- K6Na6Bi3Sb (space group Cm): PBEsol formation energy -0.40 eV per atom
- CsKPH (space group P3m1): PET-MAD-S 1.6+D3(BJ) (machine-learned potential) (remark: doubtful: it relaxed to a cell whose proportions differ from the given one's by over 8%) volume 29.5 Å³ per atom
- NaMn3O6 (space group C2/m, No. 12): PBEsol largest spin moment on one atom 2.325 μB
- ordered Mg0.5Zn0.25Hg0.25Se0.5Te0.5 (space group Amm2, No. 38): B1WC theoretical band gap 1.71 eV
- trigonal BaSi2 (space group P-3m1), (10-11) surface, 11.6 Å film: PBEsol density of states within about 0.2 eV of the Fermi level 0.479 states/eV per atom
- TiNb5Al2C4 (space group P3m1, No. 156): AM05 density of states within about 0.4 eV of the Fermi level 0.321 states/eV per atom
- YNi2Sb2 (space group P4/nmm, No. 129): MACE-MPA-0 (machine-learned potential) (remark: without LO-TO splitting) highest zone-center phonon 235 cm⁻¹
- BaPdZn2 (11-20) surface (space group R3m, No. 160), 8.8 Å film: PBEsol surface energy 0.82 J/m²
- SnZrGe2O7 (space group C2, No. 5), point defect V(O)[0] (site 3 of 4), 33-atom cell: HSE06 largest shift of a host atom 0.338 Å
- Ta4NbFe (space group C2/m, No. 12): PBEsol bulk modulus 215 GPa
- BaPdSi3 (1 0 0) surface (space group I4mm, No. 107), 6.6 Å film: HSE06 density of states within about 0.2 eV of the Fermi level 0.481 states/eV per atom
- K2YSbTe4 (space group P2/m, No. 10), point defect Bi(Te) (next to 2 Sb and 1 Y), 1 in 16: LDA theoretical widest gap near the Fermi level 1.089 eV, theoretical gap between filled and empty levels 0.000 eV
- ZrCu4Al (space group F-43m, No. 216), point defect Cd(Al), 12.5% Cd: PBEsol density of states within about 0.4 eV of the Fermi level 0.524 states/eV per atom
- La2WO6 (space group P21/c, No. 14): PBEsol shear modulus (Hill average) 32.31 GPa, Young's modulus (Hill average) 81.65 GPa, Poisson's ratio (Hill average) 0.264
- Sc2RhPd (space group P4/mmm, No. 123), point defect Ni(Pd), 1 in 8: r2SCAN density of states within about 0.4 eV of the Fermi level 0.561 states/eV per atom
- ordered Rb0.5K0.5AgTe (space group P-3m1, No. 164), point defect Pb(Ag), 1 in 8: HSE06 (remark: doubtful: it includes the strain energy of another functional's geometry) substitution energy 1.44 eV